At the transition-state theory on rev-vdW-DF2//r²SCAN+rVV10 level, the reaction Mo(CO)6 → Mo(CO)5* + CO* at a full inhibitor layer of butanethiol (bound by BuSH → C4H9S* + ½ H2; 5.9 per nm²) on bare Mo(110) (1.54 nm² cell, gas at 10 Pa) (remark: not checked against measurements; a higher saddle may lie on the way; from a constrained structure, not a true saddle; other bonds change too; the inhibitors move aside, over an unknown barrier; the top may be a constrained point on the way into the layer; with estimated vibrations) shows a log kb (base 10, backward reaction, s⁻¹) at 250 °C of -7.2. At the transition-state theory on r²SCAN+rVV10 level, the reaction O-H* + Hf(NMe2)4 → O-Hf(NMe2)3* + HNMe2 (Hf(NMe2)4 = tetrakis(dimethylamido)hafnium) at a full inhibitor layer of methanesulfonic acid (bound by MeSO3H + OH* → CH3SO3* + H2O; 4.2 per nm²) on amorphous HfO2 with 6.7 OH per nm² (1.19 nm² cell, gas at 10 Pa) (remark: not checked against measurements; a surface atom is drawn up, over an unknown barrier; from a constrained structure, not a true saddle; one patch of a glass that a learned potential made; other bonds change too; the top may be a constrained point on the way into the layer; with estimated vibrations) shows a log kb (base 10, backward reaction, s⁻¹) at 250 °C of -2.7.